{"formula": "the reaction 4 TiCpCl3(g) + SiHCl3(g) + H2(g) → TiSi(s) + 3 TiCl4(g) + 10 C2H2(g) + 3 HCl(g)", "xc": "ωB97M-V with measured sublimation enthalpies and rev-vdW-DF2's formation energy of the solid", "remark": "this method missed its lab check", "heat of reaction at 298 K (ΔH) [eV]": 24.55}
{"formula": "CH3CHI adsorbed on Mo(110) precovered with 8.9 Cl per nm²", "case": "1.12 nm² cell", "xc": "rev-vdW-DF2", "remark": "the layer rearranges into a higher form than its reference, and a lower one may exist", "minimum bond length from adsorbed-species carbon to surface molybdenum [Å]": 2.25, "longest C-H bond length in the adsorbate [Å]": 1.10, "adsorbate C–C bond length [Å]": 1.52, "length of the C–I bond in the adsorbed state [Å]": 2.24}
{"formula": "(Sr, Zr) co-substituted perovskite CaTiO3 (6 Sr on Ca sites and 6 Zr on Ti sites per 8 formula units)", "case": "one special quasirandom structure, stress-free, space group P1, pseudo-cubic axes ordered a ≤ b ≤ c", "xc": "PBEsol on r2SCAN+rVV10 geometries", "remark": "not checked against measurements", "average Born effective charge of O along the a axis [e]": -2.85, "mean oxygen dynamical effective charge along the b axis [e]": -2.84, "mean Born effective charge Z*_cc of O [e]": -2.78}
{"formula": "Ta3N5", "sg": "Cmcm", "case": "platinum incorporated on the tantalum sublattice (PtTa), Wyckoff position 8f, coordinated by 6 N at 2.09 Å on average, all Δμ = 0", "xc": "rev-vdW-DF2 with HSE06 band edges", "remark": "not checked against measurements", "defect formation energy at mid-gap [eV]": 6.84, "favoured charge state with the Fermi energy at the middle of the band gap [e]": -1}
{"formula": "amorphous HfO2 on amorphous Al2O3", "case": "Hf atom (bonded to 1 H at 1.99 Å and 6 O at 2.09 to 2.20 Å; bonded to the added H; 1.4 Å into the amorphous HfO2 from the interface) at an O vacancy with added H (charge -1; 0.3 Å into the amorphous HfO2 from the interface) in a stack", "xc": "HSE06 ΔSCF", "remark": "atoms' shifts narrowly missed their lab check; one small model of the interface; includes a wider rearrangement of the stack; the frozen core made Hf's shifts 21% too large in test molecules", "ΔE_B(Hf 4f) referenced to the average line position inside the a-HfO2 layer without the defect [eV]": -0.26}
{"formula": "addition reaction OsO4 + HI → OsO3(OH)I in the gas phase", "xc": "r2SCAN-D4//ωB97X-D3(BJ)", "remark": "not checked against measurements", "298 K activation enthalpy for the singlet channel measured from the separated-reactant asymptote [kJ mol⁻¹]": 60.3}
{"formula": "the reaction Hf(CH3O)(MeCp)* → Hf(MeCp)* + CH3O* on Hf/N-terminated HfN(100)", "xc": "rev-vdW-DF2", "remark": "this method puts whole depositions too far uphill", "reaction energy for separately adsorbed reactants and products [eV]": 1.10}
{"formula": "amorphous gallium zinc oxide with an atomic Ga:Zn ratio of 1:2", "case": "O atom (bonded to 1 Ga and 2 Zn at 1.82 to 2.10 Å), pristine structure from quench run 3", "xc": "HSE06 on r2SCAN geometries", "remark": "such values missed their lab check; a learned potential made the glass", "¹⁷O C_Q [MHz]": -5.01}
{"formula": "aqueous conversion of [Hf(C2H4NO2)(C2H5NO2)(OH)(H2O)3]²⁺ (pentagonal bipyramidal, singlet, ligand bound by 1 amine N and 2 carboxyl O, protonated at amine N) to [Hf(C2H5NO2)2(OH)2(H2O)2]²⁺ (pentagonal bipyramidal, singlet, ligand bound by 3 carboxyl O, protonated at amine N ×2)", "case": "balanced by liquid water; ligand, in any protonation state: glycinate", "xc": "r2SCAN-D4/SMD//B3LYP-D4 with no outer waters", "remark": "not checked against measurements", "standard ΔG at 25 °C [kJ mol⁻¹]": -7.6}
{"formula": "substitutional N on the O site in amorphous In-Ga-O (In:Ga = 1:5)", "case": "O site originally coordinated by three Ga atoms at 1.84, 1.85 and 2.14 Å", "xc": "HSE06", "remark": "a learned potential made the glass; not checked against measurements, and a related check on crystals missed; the RPA puts such levels lower in energy; one site in one model", "E_c − ε(+/−) [eV]": 0.85}
{"formula": "one nitrogen atom introduced into the amorphous Al60Ti40 structure", "case": "single model, ground-state site, Ti neighbours (1.94, 1.98, 2.11, 2.12, 2.14 Å)", "xc": "r2SCAN", "remark": "a learned potential made the glass", "estimated nitrogen partial volume v_N [Å³]": 3.5, "difference in total cell moment, with added N minus host alone [Bohr magnetons]": -1.92, "maximum host-atom displacement (Ti atom) [Å]": 0.31}
{"formula": "surface reaction between WF6* and AlH3* giving WF5* and AlH3F* on tungsten (110)", "xc": "harmonic transition-state theory on r2SCAN+rVV10//rev-vdW-DF2", "remark": "the same calculation in rev-vdW-DF2 missed its lab check on barriers; an adsorbed state has a lower form, perhaps behind a barrier; the path may rise further; only an estimate, as no saddle converged", "log₁₀(k_1/s⁻¹), forward step, per site with θ = 1 for each adsorbed reactant, T = 200 °C": 9.2, "log₁₀(k_1/s⁻¹), forward step, per site with θ = 1 for each adsorbed reactant, T = 300 °C": 9.6, "log₁₀(k_1/s⁻¹), forward step, per site with θ = 1 for each adsorbed reactant, T = 400 °C": 10.0}
{"formula": "amorphous In-Ga oxide (In:Ga = 3:1)", "case": "In atom (bonded to 4 O; to 5 O without the defect; 4.00 Å from the defect) at interstitial H (charge -1; as a hydroxyl; nearest metals In at 2.6 Å, In at 2.6 Å, In at 2.9 Å, In at 3.2 Å and In at 3.5 Å)", "xc": "HSE06 on r2SCAN geometries", "remark": "such values missed their lab check, which had only other elements; a learned potential made the glass; metals trap two of the electrons, and in HSE06 such forms are almost never as stable as charge +1; the sign means little, as η is near 1", "¹¹⁵In NMR quadrupolar coupling parameter C_Q [MHz]": 299}
{"formula": "alpha-Ga2O3", "sg": "R-3c", "case": "lithium incorporated on the gallium sublattice (LiGa)", "xc": "HSE06", "remark": "a charge may not be stable; a further charge may be stable", "max. stable charge state q [e]": 3}
{"formula": "amorphous In-Ga-Zn-O (In:Ga:Zn = 3:2:1)", "case": "In atom (bonded to 6 O; to 5 O without the defect; 2.72 Å from the defect) at an O vacancy holding two H (charge +2; as one H on metal and a hydroxyl; the missing O was bonded to 2 In and 1 Ga; nearest metals In at 2.0 Å, In at 2.1 Å, Ga at 2.8 Å, Ga at 3.0 Å and Ga at 3.4 Å)", "xc": "r2SCAN", "remark": "such values missed their lab check, which had only other elements; a learned potential made the glass; the sign means little, as η is near 1", "¹¹⁵In NMR quadrupolar coupling parameter C_Q [MHz]": 309, "asymmetry parameter η of the electric field gradient tensor": 0.95}
{"formula": "4H-SiC", "sg": "P63mc", "case": "potassium incorporated on the silicon sublattice (KSi), 4H, Si(k) site, charge state +1, 2 unpaired electrons, free-carrier scattering neglected, directionally averaged", "xc": "PBEsol (partly with r2SCAN force constants) + T-matrix and Boltzmann transport", "remark": "the same calculation in r2SCAN missed its lab check on dopants that give free carriers; the defect's scattering is probably a little low; leaves out scattering by the defect's spin or reorientation; from a small supercell, whose images affect the defect strongly", "lattice thermal conductivity at 300 K for a defect concentration of 1 × 10¹⁷ cm⁻³ [W/m-K]": 420, "lattice component of the thermal conductivity at 300 K with 1 × 10¹⁸ defects per cm³ [W/m-K]": 386, "phonon contribution to the thermal conductivity at 300 K with 1 × 10¹⁹ defects per cm³ [W/m-K]": 274, "300 K lattice thermal conductivity at a defect density of 1E20 cm-3 [W/m-K]": 121}
{"formula": "amorphous gallium zinc oxide with an atomic Ga:Zn ratio of 5:1", "case": "Ga atom (with a share of the trapped electrons; neighbours O at 1.86, 1.90 and 1.94 Å; nearest metal Ga at 2.46 Å; 1.56 Å from the defect) at an O vacancy (charge 0; the missing O was bonded to 3 Ga and 1 Zn; nearest metals Ga at 1.6 Å, Ga at 1.8 Å, Ga at 2.1 Å, Zn at 2.7 Å and Ga at 3.5 Å)", "xc": "r2SCAN ΔSCF", "remark": "not checked against measurements; a learned potential made the glass", "Ga 2p core-level binding energy shift relative to the Ga average in the defect-free film [eV]": -0.42}
{"formula": "wurtzite ZnO", "sg": "P63mc", "case": "Ru on Zn's site, charge 0, spin 2, about Cs symmetry, nucleus: Ru with 4 O at 2.08 to 2.21 Å, part of the defect and with the most spin", "xc": "HSE06", "atomic spin population (Voronoi partitioning) [electrons]": 3.268, "N_s↑ − N_s↓ in the atom's PAW sphere [electrons]": 0.012, "p-orbital spin population in the atom's PAW sphere [electrons]": 0.034, "N_d↑ − N_d↓ in the atom's PAW sphere [electrons]": 2.932, "f-orbital spin population in the atom's PAW sphere [electrons]": 0.001}
{"formula": "polar orthorhombic HfO2", "sg": "Pca21", "case": "complex of silicon incorporated on the hafnium sublattice and tantalum incorporated on the hafnium sublattice (SiHf–TaHf), most stable configuration of each charge state", "xc": "HSE06", "remark": "not checked against measurements", "change in defect formation energy at -1.5% volumetric strain under hydrostatic deformation, charge state +1, Fermi level at the VBM [meV]": -69, "change in defect formation energy at +1.5% volumetric strain under hydrostatic deformation, charge state +1, Fermi level at the VBM [meV]": 33, "change in defect formation energy at +2% biaxial strain in the (001) plane for charge state +1, with the Fermi level at the VBM [meV]": -258, "formation energy change ΔE_form at the VBM for defect charge +1 (uniaxial stress ∥ [100], -1% strain) [meV]": 88, "formation energy change ΔE_form at the VBM for defect charge +1 (uniaxial stress ∥ [100], +1% strain) [meV]": -109}
{"formula": "monoclinic-phase (001) HfO2 on top of a-SiO2", "case": "O atom (bonded to 2 Si at 1.58 to 1.69 Å with an angle of 123°; 2.4 Å from the defect's centre; 6.1 Å into the amorphous SiO2 from the interface) at an O vacancy (charge +2; 4.9 Å into the amorphous SiO2 from the interface) in a stack", "xc": "HSE06", "remark": "one small model of the interface", "IAO atomic charge of oxygen in the electronic ground state [e]": -0.87}
{"formula": "free-standing (101) slab of tetragonal (P42/nmc) Hf0.5Zr0.5O2 with 6 cation layers", "case": "indexed on a 3.6 × 3.6 × 5.2 Å cell, Hf and Zr in alternate planes, 1×2 cell, bare, doped with 1 Si for Hf per 90 Å² cell, dopants in the outermost cation layer at the face with the lower vacuum level before doping", "xc": "r2SCAN+rVV10", "remark": "this method missed its lab check", "segregation energy E_seg with respect to the middle of the film (negative values favor segregation) [eV per Si]": -0.240}
{"formula": "amorphous In-Ga-Zn-O (In:Ga:Zn = 2:1:1)", "case": "O atom (bonded to 3 In; to 4 In without the defect; 3.82 Å from the defect) at interstitial H (charge +1; as a hydroxyl; nearest metals Zn at 2.6 Å, In at 2.7 Å, In at 3.0 Å, In at 3.0 Å and In at 3.0 Å)", "xc": "LAK on r2SCAN geometries", "remark": "such values missed their lab check; a learned potential made the glass; includes a lasting rearrangement of the glass", "¹⁷O C_Q [MHz]": 3.90}
{"formula": "α-cristobalite SiO2(101) with 4.9 single silanols per nm²", "case": "band of the rock of CH3 bonded to Si (the highest in wavenumber of 3 such; 3 modes per cell) at the reacting site before the step O-SiMe3* + ZrCl4 → O-ZrCl3* + SiMe3Cl (earlier: SiMe3(NMe2) binds at O-H and loses NMe2 as HNMe2), 1.6 nm² cell", "xc": "rev-vdW-DF2", "remark": "such values missed their lab check in r2SCAN+rVV10", "mean harmonic wavenumber weighted by IR intensity [cm^-1]": 839}
{"formula": "clean (10-10) surface of GaN", "case": "O atom (bonded to O, and to N of the surface) of intact adsorbed O3, adsorption density 1.01 nm⁻²", "xc": "r2SCAN on r2SCAN+rVV10 geometries", "remark": "at best metastable, as a reacted form is lower", "ground-state QTAIM charge of O [e]": -0.28}